DFT results

When the band of the antisymmetric C-H stretch of CH3 bonded to C (2 modes per cell) at the reacting site before the step O-Ru(EtCp)* + N2H4 → O-Ru(NHNH2)* + EtCpH (earlier: Ru(EtCp)(dmpd) binds at O-H and loses dmpd as Hdmpd; dmpd = 2,4-dimethylpentadienyl) on OH-terminated α-cristobalite SiO₂(101) with 4.9 single Si-OH groups per nm² (simulation cell of 1.6 nm²) is calculated with r2SCAN+rVV10 (remark: such values missed their lab check in r2SCAN+rVV10), the harmonic vibrational frequency of the band's lowest mode is 3094 cm-1, the harmonic wavenumber of the highest mode in the band is 3113 cm-1, the ν̃_harm (E ⊥ surface) is 3094 cm-1 and the ν̃_harm for in-plane polarised light is 3112 cm-1.

When the band of the umbrella of CH3 bonded to C (6 modes per cell) at the reacting site after the step Si-H* + Mo(NtBu)2(NMe2)2 → Si-Mo(NtBu)2(NMe2)* + HNMe2 on Si(100)-(2×1)-H phase with all dimers doubly occupied as H–Si–Si–H (simulation cell of 1.2 nm²) is calculated with r2SCAN+rVV10 (remark: the product may have lower forms), the harmonic vibrational frequency of the band's lowest mode is 1364 cm-1 and the harmonic wavenumber of the highest mode in the band is 1402 cm-1.

We ran r2SCAN+rVV10 on the band of the skeletal bend at C bonded to two C and O (mixed with the rock of CH3 bonded to C; the 2nd highest in wavenumber of 4 such; 2 modes per cell) at the reacting site after the step Cu(acac)2 → Cu(acac)* + acac* on bare ruthenium (0001) substrate (simulation cell of 1.0 nm²) (remark: such values missed their lab check in r2SCAN+rVV10; the product may have lower forms) and found that its harmonic vibrational frequency of the band's lowest mode is 494 cm-1 and its harmonic wavenumber of the highest mode in the band is 520 cm-1.